| Crystal | Case | Method | Remark | Result |
|---|---|---|---|---|
| non-crystalline In-Ga oxide of metal composition In:Ga = 3:1 | In atom (bonded to 5 O at 2.04 to 2.21 Å), undefected host, quenched structure no. 8 | HSE06 on r2SCAN geometries | such values missed their lab check, which had only other elements; a learned potential made the glass; the sign means little, as η is near 1 | ¹¹⁵In nuclear quadrupole coupling constant (C_Q) -198 MHz |
| amorphous oxide with a metal composition of In:Ga:Zn = 1:3:2 | In atom (bonded to 5 O; 2.78 Å from the defect) at interstitial H (charge +1; as a hydroxyl; nearest metals Zn at 2.5 Å, Zn at 2.5 Å, In at 2.6 Å, In at 2.7 Å and In at 2.8 Å) | LAK on r2SCAN geometries | such values missed their lab check, which had only other elements; a learned potential made the glass | ¹¹⁵In nuclear quadrupole coupling constant (C_Q) 213 MHz |
| amorphous oxide with a metal composition of In:Ga:Zn = 3:1:2 | In atom (bonded to 5 O; to 6 O without the defect; 2.12 Å from the defect) at an O vacancy (charge 0; the missing O was bonded to 4 In; nearest metals In at 2.0 Å, In at 2.1 Å, In at 2.2 Å, In at 2.6 Å and Ga at 3.5 Å) | HSE06 on r2SCAN geometries | such values missed their lab check, which had only other elements; a learned potential made the glass; includes a lasting rearrangement of the glass | ¹¹⁵In nuclear quadrupole coupling constant (C_Q) 229 MHz |
| amorphous oxide with a metal composition of In:Ga:Zn = 1:1:2 | In atom (bonded to 5 O; 3.56 Å from the defect) at interstitial H (charge -1; as a hydroxyl; nearest metals Zn at 2.2 Å, In at 2.4 Å, Zn at 2.4 Å, Zn at 2.7 Å and Zn at 3.0 Å) | r2SCAN | such values missed their lab check, which had only other elements; a learned potential made the glass; it may ionize in a larger cell; metals trap two of the electrons, and in HSE06 such forms are almost never as stable as charge +1 | ¹¹⁵In nuclear quadrupole coupling constant (C_Q) -170 MHz; asymmetry ηQ of the quadrupole coupling tensor 0.84 |
| InGaZnO₄ quenched into the amorphous state at 3 K ps⁻¹ | In atom (neighbours O at 2.04, 2.05, 2.09, 2.17 and 2.24 Å; nearest metal Ga at 3.06 Å; 2.64 Å from the defect) at interstitial H (charge +1; as a hydroxyl; nearest metals Ga at 2.4 Å, Zn at 2.5 Å, In at 2.6 Å, In at 3.1 Å and Zn at 3.1 Å) | HSE06 on r2SCAN geometries | such values missed their lab check, which had only other elements; a learned potential made the glass | ¹¹⁵In nuclear quadrupole coupling constant (C_Q) 281 MHz; asymmetry ηQ of the quadrupole coupling tensor 0.26 |
| amorphous In-Ga-Zn oxide (In:Ga:Zn = 2:1:1) | In atom (bonded to 5 O; 3.97 Å from the defect) at an O vacancy holding one H (charge -1; as H on metal; the missing O was bonded to 1 In, 2 Ga and 1 Zn; nearest metals Ga at 1.6 Å, Ga at 1.6 Å, Zn at 2.1 Å, In at 2.1 Å and In at 3.7 Å) | r2SCAN | such values missed their lab check, which had only other elements; a learned potential made the glass; it may ionize in a larger cell; metals trap two of the electrons, and in HSE06 such forms are almost never as stable as charge +1 | ¹¹⁵In nuclear quadrupole coupling constant (C_Q) 201 MHz; asymmetry ηQ of the quadrupole coupling tensor 0.54 |
| amorphous oxide with a metal composition of In:Ga:Zn = 10:1:1 | In atom (bonded to 5 O; 2.71 Å from the defect) at interstitial H (charge -1; as a hydroxyl; nearest metals In at 2.4 Å, In at 2.5 Å, In at 2.7 Å, In at 2.9 Å and Ga at 3.2 Å) | r2SCAN | such values missed their lab check, which had only other elements; a learned potential made the glass; it may ionize in a larger cell; metals trap two of the electrons, and in HSE06 such forms are almost never as stable as charge +1; includes a lasting rearrangement of the glass | ¹¹⁵In nuclear quadrupole coupling constant (C_Q) 381 MHz; asymmetry ηQ of the quadrupole coupling tensor 0.35 |
| non-crystalline In-Zn oxide of metal composition In:Zn = 5:1 | In atom (bonded to 6 O; 3.97 Å from the defect) at an O vacancy holding one H (charge +1; as H on metal; the missing O was bonded to 3 In and 1 Zn; nearest metals In at 2.1 Å, In at 2.2 Å, In at 2.6 Å, Zn at 3.3 Å and In at 3.4 Å) | r2SCAN | such values missed their lab check, which had only other elements; a learned potential made the glass | ¹¹⁵In nuclear quadrupole coupling constant (C_Q) -305 MHz; asymmetry ηQ of the quadrupole coupling tensor 0.20 |
| non-crystalline In₂O₃ | In atom (bonded to 5 O; 3.70 Å from the defect) at interstitial H (charge +1; as a hydroxyl; nearest metals In at 2.4 Å, In at 2.7 Å, In at 2.8 Å, In at 2.9 Å and In at 3.7 Å) | r2SCAN | such values missed their lab check, which had only other elements; a learned potential made the glass | ¹¹⁵In nuclear quadrupole coupling constant (C_Q) -123 MHz; asymmetry ηQ of the quadrupole coupling tensor 0.88 |
| amorphous oxide with a metal composition of In:Ga:Zn = 3:2:1 | In atom (bonded to 5 O; to 6 O without the defect; 3.70 Å from the defect) at an O vacancy holding two H (charge +2; as one H on metal and a hydroxyl; the missing O was bonded to 1 In, 1 Ga and 1 Zn; nearest metals Zn at 1.9 Å, Ga at 1.9 Å, In at 2.3 Å, Ga at 3.3 Å and In at 3.7 Å) | HSE06 on r2SCAN geometries | such values missed their lab check, which had only other elements; a learned potential made the glass | ¹¹⁵In nuclear quadrupole coupling constant (C_Q) 140 MHz |
| non-crystalline In-Zn oxide of metal composition In:Zn = 1:2 | In atom (bonded to 6 O; 3.65 Å from the defect) at interstitial H (charge -1; as a hydroxyl; nearest metals Zn at 2.3 Å, Zn at 2.5 Å, In at 2.6 Å, In at 2.6 Å and In at 2.8 Å) | r2SCAN | such values missed their lab check, which had only other elements; a learned potential made the glass; it may ionize in a larger cell; metals trap two of the electrons, and in HSE06 such forms are almost never as stable as charge +1; includes a lasting rearrangement of the glass | ¹¹⁵In nuclear quadrupole coupling constant (C_Q) 102 MHz; asymmetry ηQ of the quadrupole coupling tensor 0.47 |
| non-crystalline In-Zn oxide of metal composition In:Zn = 1:1 | In atom (bonded to 5 O at 2.08 to 2.18 Å), undefected host, quenched structure no. 6 | HSE06 on r2SCAN geometries | such values missed their lab check, which had only other elements; a learned potential made the glass | ¹¹⁵In nuclear quadrupole coupling constant (C_Q) 303 MHz |
| non-crystalline In-Zn oxide of metal composition In:Zn = 2:1 | In atom (bonded to 5 O; 3.98 Å from the defect) at interstitial H (charge +1; as a hydroxyl; nearest metals In at 2.6 Å, In at 2.6 Å, In at 2.7 Å, Zn at 2.8 Å and Zn at 2.9 Å) | HSE06 on r2SCAN geometries | such values missed their lab check, which had only other elements; a learned potential made the glass | ¹¹⁵In nuclear quadrupole coupling constant (C_Q) 330 MHz |
| amorphous oxide with a metal composition of In:Ga:Zn = 4:1:1 | In atom (bonded to 6 O; 3.70 Å from the defect) at an O vacancy with one H 4.2 Å away (charge -1; as H on metal; the missing O was bonded to 1 In and 2 Ga; the metals nearest to the vacant site are Zn at 1.7 Å, In at 1.8 Å, In at 2.3 Å, In at 2.4 Å and Ga at 3.5 Å) | r2SCAN | such values missed their lab check, which had only other elements; a learned potential made the glass; metals trap two of the electrons, and in HSE06 such forms are almost never as stable as charge +1 | ¹¹⁵In nuclear quadrupole coupling constant (C_Q) -160 MHz; asymmetry ηQ of the quadrupole coupling tensor 0.45 |
| non-crystalline In-Zn oxide of metal composition In:Zn = 1:5 | In atom (bonded to 5 O; to 6 O without the defect; 2.42 Å from the defect) at an O vacancy (charge +2; the missing O was bonded to 2 In and 2 Zn; nearest metals Zn at 2.3 Å, Zn at 2.4 Å, In at 2.4 Å, In at 2.7 Å and Zn at 2.9 Å) | r2SCAN | such values missed their lab check, which had only other elements; a learned potential made the glass | ¹¹⁵In nuclear quadrupole coupling constant (C_Q) 176 MHz; asymmetry ηQ of the quadrupole coupling tensor 0.46 |
| amorphous In-Ga-Zn oxide (In:Ga:Zn = 3:1:1) | In atom (bonded to 5 O; 3.82 Å from the defect) at interstitial H (charge -1; as H on metal; nearest metals Zn at 1.6 Å, In at 2.3 Å, In at 2.6 Å, Zn at 3.7 Å and Ga at 3.7 Å) | HSE06 on r2SCAN geometries | such values missed their lab check, which had only other elements; a learned potential made the glass; usually not the lowest form at this charge; includes a lasting rearrangement of the glass | ¹¹⁵In nuclear quadrupole coupling constant (C_Q) -207 MHz |